{"formula": "CoPd4Al5", "sg": "P4/mmm, No. 123", "xc": "DFT (PBEsol)", "net magnetization [μ_B/atom]": 0.05}
{"formula": "Pt3Ni4", "sg": "Immm", "xc": "DFT (PBEsol)", "net magnetization [μ_B/atom]": 0.55}
{"formula": "La2CoCuO6", "sg": "R-3", "case": "(11-20) surface, 10.9 Å film", "xc": "DFT (PBEsol)", "remark": "doubtful: the cell isn't fully relaxed", "net magnetization [μ_B/atom]": 0.17}
{"formula": "KV2Br6", "sg": "P-31m, No. 162", "xc": "DFT-LDA", "net magnetization [μ_B/atom]": 0.56}
{"formula": "MnPt3Cu", "sg": "Cmcm, No. 63", "xc": "r2SCAN+rVV10", "remark": "not the ground state", "net magnetization [μ_B/atom]": 0.89}
{"formula": "RbMgCrF6", "sg": "P312, No. 149", "case": "(11-20) facet, 7.8 Å thick film", "xc": "r2SCAN meta-GGA", "net magnetization [μ_B/atom]": 0.33}
{"formula": "TiMn2S6", "sg": "C2/m, No. 12", "case": "2D slab, 1-layer", "xc": "r2SCAN meta-GGA", "net magnetization [μ_B/atom]": 0.67}
{"formula": "alpha-TiCl3", "sg": "R-3", "case": "sheet, 1 layer", "xc": "DFT-LDA", "net magnetization [μ_B/atom]": 0.25}
{"formula": "VSnO4", "sg": "I41md", "case": "(110) surface, 13.9 Å film", "xc": "HSE06 hybrid DFT", "net magnetization [μ_B/atom]": 0.17}
{"formula": "WMn2Ga", "sg": "P4/mmm", "case": "(110) surface, 4.2 Å film", "xc": "DFT (PBEsol)", "net magnetization [μ_B/atom]": 0.77}
{"formula": "SmTl3", "sg": "Pm-3m, No. 221", "case": "(111) facet, 5.5 Å thick film", "xc": "r2SCAN+SOC", "net magnetization [μ_B/atom]": 1.52}
{"formula": "Co4Ni5", "sg": "I4/mmm, No. 139", "case": "(100) facet, 11.0 Å thick film", "xc": "r2SCAN+rVV10", "net magnetization [μ_B/atom]": 1.25}
{"formula": "Co3PdNi6", "sg": "P21/m, No. 11", "case": "(010) facet, 5.2 Å thick film", "xc": "r2SCAN meta-GGA", "net magnetization [μ_B/atom]": 1.08}
{"formula": "KUF6", "sg": "R-3", "case": "(11-20) surface, 3.8 Å film", "xc": "EV93", "net magnetization [μ_B/atom]": 0.12}
{"formula": "Mn3Ga2Al", "sg": "P2/m, No. 10", "xc": "r2SCAN meta-GGA", "net magnetization [μ_B/atom]": 1.42}
{"formula": "Co", "sg": "R-3m, No. 166", "case": "(0001) facet, 22.6 Å thick film", "xc": "r2SCAN meta-GGA", "net magnetization [μ_B/atom]": 1.85}
{"formula": "RbMnSe2", "sg": "I-4m2, No. 119", "case": "(100) facet, 3.9 Å thick film", "xc": "N12", "net magnetization [μ_B/atom]": 1.00}
{"formula": "Mn2Ga2Ge", "sg": "P-3m1", "xc": "HSE06 hybrid DFT", "net magnetization [μ_B/atom]": 1.12}
{"formula": "corundum-type V2O3", "case": "(10-11) facet, 6.0 Å thick film", "xc": "r2SCAN+D3(BJ)", "net magnetization [μ_B/atom]": 0.80}
{"formula": "Hf2CrN3", "sg": "I4/mmm, No. 139", "case": "(001) facet, 13.1 Å thick film", "xc": "DFT (PBEsol)", "net magnetization [μ_B/atom]": 0.42}
{"formula": "WCoGe", "sg": "P-62m, No. 189", "case": "(10-10) facet, 20.7 Å thick film", "xc": "HSE06 hybrid DFT", "net magnetization [μ_B/atom]": 0.54}
{"formula": "Cr2Fe5", "sg": "I4/mmm, No. 139", "xc": "DFT (PBEsol)", "net magnetization [μ_B/atom]": 1.43}
{"formula": "MgMnSe2", "sg": "P-4m2", "xc": "SCAN+rVV10", "net magnetization [μ_B/atom]": 1.25}
{"formula": "Fe2CoPt", "sg": "I-4m2", "case": "(100) surface, 7.2 Å film", "xc": "r2SCAN meta-GGA", "net magnetization [μ_B/atom]": 2.12}